Simulation summary

We ran PET-OMat-S+D3(BJ) (machine-learned potential) on triclinic C22H12N2O2S (P-1) (at 4 GPa) and found that its minimum optical phonon frequency ω_min at the Γ point (imaginary modes negative) is 56.78 cm^-1.
When monoclinic Cs2CoSeSF (Cm) is calculated with GGA-PBEsol (remark: doubtful: it relaxed to a cell whose proportions differ from the given one's by over 8%), the minimum optical phonon frequency ω_min at the Γ point (imaginary modes negative) is 47.29 cm^-1, the mean electronic dielectric constant ε∞ is 10.29 and the mean long-wavelength refractive index is 3.207.